Computed values

Task: estimate the r²SCAN result for CuNiSn2 (space group No. 194).
Answer: phonon-limited resistivity at 300 K along the best direction 6.88 μΩ cm, ratio of the highest to the lowest resistivity by direction 2.07, phonon-limited resistivity at 77 K by Ziman's formula in r2SCAN 1.40 μΩ cm, rise of the phonon-limited resistivity with temperature at 300 K in r2SCAN 0.36 % per K, Drude lifetime of the electrons at 300 K in r2SCAN 19.3 fs and plasma energy in r2SCAN 5.52 eV